orthorhombic Mo3WSe2Te6 [Pmm2] was studied in rev-vdW-DF2, where its calculated band-gap energy equals 0.66 eV.

Within PBEsol, the neutral point defect Al_Cu in trigonal Cu2InAlO4 [P-3m1] (32-atom host supercell, chemical potentials taken from the elemental phases) is found to have an E_form of -0.80 eV.

Within PET-MAD-S 1.6+D3(BJ) (machine-learned potential), a nanosheet of orthorhombic WMoSe4 [Pmma] (3-layer stack) is found to have a cleavage energy of 0.47 J/m^2.

Within AM05, monoclinic hafnium titanate (HfTiO4) [P2/c] is found to have an average volume per atom of 12.6 Å³/atom.

trigonal Mg6S2Se3Te [P3m1] was studied in PBEsol, where its calculated widest gap in the density of states around E_F equals 1.328 eV and its calculated HOMO-LUMO energy gap ΔE_HL equals 1.328 eV.

The (010) surface of FeCoB2 [Amm2] (4.3 Å film) was studied in MACE-MPA-0 (machine-learned potential), where its surface energy per unit area equals 2.74 J/m^2.

Within LDA, trigonal Ti3Mo3Al2C4 [P3m1] (remark: doubtful: it includes the strain energy of another functional's geometry) is found to have an E_f of -0.61 eV/atom.

Within MACE-MPA-0 (machine-learned potential), monoclinic Ga2AlInO6 [Cm] is found to have a bulk modulus B_0 of 141 GPa.

cubic Be2MnCo [Fm-3m] was studied in PBEsol, where its average volume per atom equals 9.0 Å³/atom.

Within PW91, the point defect Pt_Ni in trigonal Fe3Co2Ni [P-3m1] (substitution level 1/6) is found to have a mean density of states in a window of roughly ±0.4 eV centred on E_F of 0.962 states/eV per atom, a spin polarisation in the vicinity of the Fermi level of -71.21 %, a net spin magnetic moment per cell of 76.14 μB and a largest atomic spin magnetic moment of 2.881 μB.

The point defect Ta_W (site 3 of 3) in trigonal W3MoSSe7 [P3m1] (substitution level 1/9) was studied in PBE+D3(BJ), where its lattice parameter a equals 3.277 Å, its c-axis lattice parameter equals 25.29 Å, its ⟨d_NN⟩ (dopant site, 6-fold coordination) equals 2.562 Å and its relative change in volume per atom equals 0.441 %.

the pyrite-type nickel disulfide (001) surface (11.0 Å thin film) was studied in r2SCAN, where its vacuum work function equals 4.96 eV.

As measured, HfSi2 (Cmcm) has a work function of 4.51 eV (298 K). Within PBE, the C49 hafnium disilicide (001) surface [Cmcm] (9.1 Å thin film) is found to have a vacuum work function of 4.33 eV.

the pyrite-type palladium diarsenide (001) surface (6.0 Å thin film) was studied in PBE, where its ionisation energy equals 4.68 eV.

In experiments on HfB2 (P6/mmm), the work function is 3.6 eV (298 K). the AlB2-type hafnium diboride (11-20) surface (4.7 Å thin film) was studied in vdW-DF, where its vacuum work function equals 4.08 eV.

the tetragonal NiCuAl2 (110) surface [P4/mmm] (6.1 Å thin film) was studied in PBE (remark: doubtful: it includes the strain energy of another functional's geometry), where its surface energy per unit area equals 1.27 J/m^2.